Computed values

When a surface Ru atom (bonded to 9 Ru, and to F of the adsorbate; 1.2 Å below the adsorbate-free surface's top heavy atom) beside intact adsorbed ClF3 on Ru(0001), with a quarter layer of O in hcp hollows (2×2) (coverage 0.99 per nm²) is calculated with r²SCAN on r²SCAN+rVV10 geometries (remark: partly dissociated, with a bond stretched by over 18%; at best metastable, as a reacted form is lower), the Bader charge of Ru (ground state) is 0.24 e and the Bader charge of Ru (with the core hole, counting its charge) is -0.07 e.
When a ruthenium atom occupying a titanium lattice site (RuTi) in cubic TiN [Fm$\bar{3}$m] is calculated with r²SCAN, the Bader charge of Ru is 0.98 e, the magnetic moment of Ru is 0.0 μB, the relaxation volume is 0.7 Å³ and the shortest Ru-N distance is 2.15 Å.
When a surface Ru atom (bonded to 6 Al and 4 Ru, and to Si and Cl of the adsorbate; 0.2 Å above the adsorbate-free surface's top heavy atom; one of 2 alike) beside reacted SiMeCl3 (split into CH3Si (on Al and Ru) and 3 × Cl (on Al and Ru)) on bare RuAl (110) substrate (coverage 1.00 per nm²) is calculated with r²SCAN on r²SCAN+rVV10 geometries (remark: other products may be lower), the Bader charge of Ru (ground state) is -1.66 e and the Bader charge of Ru (with the core hole, counting its charge) is -1.51 e.
We ran r²SCAN on Ru migration by the vacancy mechanism in Rh [Fm-3m] (on Rh's site, paired with a vacancy of Rh) and found that its Bader charge of Ru (at the transition state) is 0.38 e, its magnetic moment of Ru (at the transition state) is 1.69 μB, its relaxation volume (at the transition state) is -1.4 Å³ and its shortest Ru-Rh distance (at the transition state) is 2.45 Å.
We ran r²SCAN on an extra Ru atom in amorphous phosphosilicate with eight Si per P (charge +1, mean over cells' lowest sites) (remark: the glass is a bond-switching model) and found that its Bader charge of Ru is 0.80 e and its net spin moment is 3 μB.
We ran r²SCAN on r²SCAN+rVV10 geometries on a Ru atom (in C7H9Ru; bonded to 5 C, and to 3 O of the surface) of the adsorbed product of the step O-H* + Ru(EtCp)2 → O-Ru(EtCp)* + EtCpH on (0001)-oriented α-Al$_{2}$O$_{3}$ with its surface hydroxylated to 15.3 bridging OH per nm² (coverage 0.73 per nm²) (remark: the product may have lower forms) and found that its Bader charge of Ru (ground state) is 0.89 e, its Bader charge of Ru (with the core hole, counting its charge) is 0.71 e and its adsorbate's gain of Bader electrons with the core hole (which overstates the charge transfer) is 0.36.
When an Ru atom dissolved interstitially in amorphous Si$_{2}$N$_{2}$O (charge 0, mean over cells) is calculated with r²SCAN (remark: a learned potential made the glass; the guest binds to a flaw of the glass in some cells), the Bader charge of Ru (at the start of migration) is -0.09 e, the net spin moment (at the start of migration) is 1.3 μB, the distance from Ru to its nearest atom (at the start of migration) is 2.02 Å and the strain energy of the glass (at the start of migration) is 2.68 eV.
We ran r²SCAN on Ru migration by the vacancy mechanism in ZrN [Fm-3m] (on Zr's site, paired with a vacancy of Zr) and found that its Bader charge of Ru (at the transition state) is 0.00 e, its magnetic moment of Ru (at the transition state) is 0.0 μB, its relaxation volume (at the transition state) is 3.5 Å³, its shortest Ru-N distance (at the transition state) is 2.04 Å and its shortest Ru-Zr distance (at the transition state) is 2.60 Å.
When a ruthenium atom occupying a nitrogen lattice site (RuN) in hexagonal AlTi$_{2}$N [P6$_{3}$/mmc] is calculated with r²SCAN, the Bader charge of Ru is -2.46 e, the magnetic moment of Ru is 0.0 μB, the relaxation volume is 22.7 Å³, the shortest Ru-Ti distance is 2.16 Å and the shortest Ru-Al distance is 2.69 Å.
When interstitial ruthenium (Ru$_\text{i}$) in tetragonal Ti$_{2}$CN [I4$_{1}$/amd] (an ordered alloy) is calculated with r²SCAN, the Bader charge of Ru is 0.10 e, the magnetic moment of Ru is 0.0 μB, the relaxation volume is 24.2 Å³, the shortest Ru-C distance is 1.92 Å, the shortest Ru-N distance is 1.92 Å and the shortest Ru-Ti distance is 2.03 Å.
When a ruthenium atom occupying a hafnium lattice site (RuHf) in hexagonal HfB$_{2}$ [P6/mmm] is calculated with r²SCAN, the Bader charge of Ru is 0.21 e, the magnetic moment of Ru is 0.49 μB, the relaxation volume is -3.3 Å³, the shortest Ru-B distance is 2.50 Å and the shortest Ru-Hf distance is 3.12 Å.
We ran r²SCAN on r²SCAN+rVV10 geometries on a Ru atom (in C9H10O2Ru; bonded to 8 C) of reacted RuCpEt(CO)2 (inserted into a surface Si-N bond) on amorphous Si$_{3}$N$_{4}$ bearing 4.3 NH$_{2}$ groups and 4.3 NH groups per square nanometer (coverage 0.86 per nm²) (remark: one small patch, and a learned potential made the glass; the surface is metastable, as it has a lower form; other products may be lower) and found that its Bader charge of Ru (ground state) is 0.72 e, its Bader charge of Ru (with the core hole, counting its charge) is 0.39 e and its adsorbate's gain of Bader electrons with the core hole (which overstates the charge transfer) is 0.20.
We ran r²SCAN on Ru replacing Re at the I$_{2}$ fault, (0001) plane, in hexagonal Re [P6$_{3}$/mmc] and found that its Bader charge of Ru (on the site nearest the fault plane) is -0.29 e, its distance from Ru to its nearest atom (on the site nearest the fault plane) is 2.719 Å, its Bader charge of Ru (far from the fault) is -0.28 e, its distance from Ru to its nearest atom (far from the fault) is 2.713 Å and its relaxation volume (far from the fault) is -1.3 Å³.
We ran r²SCAN on Ru on Ti's site in amorphous TiB2 (mean over sites) (remark: a learned potential made the glass) and found that its Bader charge of Ru is -0.14 e, its Bader volume of Ru is 15.3 Å³, its magnetic moment of Ru is 0.0 μB and its distance from Ru to its nearest atom is 2.18 Å.
We ran r²SCAN on an Ru atom dissolved interstitially in amorphous Ta$_{3}$N$_{5}$ (charge +1, mean over cells' lowest sites) (remark: a learned potential made the glass; charge or spin leaves the guest in some cells) and found that its Bader charge of Ru is 0.85 e and its net spin moment is 1 μB.
When one Ru atom on free-standing monolayer 1H-MoS2 with O in place of one S of the upper face (where it lands from below) is calculated with r²SCAN+rVV10, the Bader charge of Ru is 0.43 e, the Hirshfeld moment of Ru is 1.28 μB, the net spin moment is 2 μB, the shortest Ru-S distance is 2.24 Å and the shortest Ru-Mo distance is 2.69 Å.
We ran r²SCAN on interstitial ruthenium (Ru$_\text{i}$) in trigonal W$_{2}$C [P$\bar{3}$1m] and found that its Bader charge of Ru is -0.39 e, its magnetic moment of Ru is 0.0 μB, its relaxation volume is 13.9 Å³, its shortest Ru-C distance is 2.15 Å and its shortest Ru-W distance is 2.47 Å.
We ran r²SCAN on diffusion of interstitial ruthenium in orthorhombic NiSi [Pnma] (axes b < a < c) and found that its Bader charge of Ru (in the lowest state) is -1.18 e, its magnetic moment of Ru (in the lowest state) is 0.0 μB, its relaxation volume (in the lowest state) is 18.1 Å³, its shortest Ru-Si distance (in the lowest state) is 2.31 Å and its shortest Ru-Ni distance (in the lowest state) is 2.66 Å.
We ran r²SCAN on r²SCAN+rVV10 geometries on a Ru atom (bonded to 4 O) of intact adsorbed RuO4 on silicon (100) surface in the 2×1 reconstruction with one chlorine atom bonded to each dimer atom (coverage 0.85 per nm²) (remark: at best metastable, as a reacted form is lower; a bond of the surface opens; less sure, as electrons probably drifted into a level that the hole pulls down) and found that its Bader charge of Ru (with the core hole, counting its charge) is 1.48 e and its adsorbate's gain of Bader electrons with the core hole (which overstates the charge transfer) is 0.62.
We ran r²SCAN on r²SCAN+rVV10 geometries on a Ru atom (bonded to 10 C) of intact adsorbed Ru(EtCp)2 on bare ($\bar{1}$11) surface of monoclinic ZrO$_{2}$ (coverage 0.75 per nm²) and found that its Bader charge of Ru (ground state) is 0.59 e, its Bader charge of Ru (with the core hole, counting its charge) is 0.36 e and its adsorbate's gain of Bader electrons with the core hole (which overstates the charge transfer) is 0.10.
When one Ru atom on free-standing pristine monolayer 1H-WSe2, at 6% biaxial tension (where it lands) is calculated with r²SCAN+rVV10, the Bader charge of Ru is 0.23 e, the Hirshfeld moment of Ru is 1.57 μB, the net spin moment is 2 μB, the shortest Ru-Se distance is 2.43 Å and the shortest Ru-W distance is 2.62 Å.
We ran r²SCAN on an extra Ru atom in amorphous TaC (relaxed from the largest voids, mean over sites) (remark: a learned potential made the glass) and found that its Bader charge of Ru (at the easiest hop's saddle) is -0.09 e, its Bader volume of Ru (at the easiest hop's saddle) is 16.2 Å³, its magnetic moment of Ru (at the easiest hop's saddle) is 0.1 μB and its distance from Ru to its nearest atom (at the easiest hop's saddle) is 2.08 Å.
We ran r²SCAN on vacancy-mediated migration of ruthenium in tetragonal WSi$_{2}$ [I4/mmm] (on W's site, paired with a vacancy of W) and found that its Bader charge of Ru (in the lowest state) is -0.65 e, its magnetic moment of Ru (in the lowest state) is 0.0 μB, its relaxation volume (in the lowest state) is -4.8 Å³, its shortest Ru-Si distance (in the lowest state) is 2.59 Å and its shortest Ru-W distance (in the lowest state) is 3.16 Å.
We ran r²SCAN on Ru migration by the interstitial mechanism in Ta2C [P-3m1] and found that its Bader charge of Ru (in the lowest state) is -1.82 e, its magnetic moment of Ru (in the lowest state) is 0.0 μB, its relaxation volume (in the lowest state) is 21.2 Å³, its shortest Ru-Ta distance (in the lowest state) is 2.40 Å and its shortest Ru-C distance (in the lowest state) is 2.50 Å.